Computed values

intermetallic La4Au2Zn3Ag3 (Fmm2) by GGA-PBEsol (remark: doubtful: the cell and its end members may not have kept one structure) => mixing energy relative to La2AuAg3 and La2AuZn3 in the Pmm2 structure -19.49 meV/atom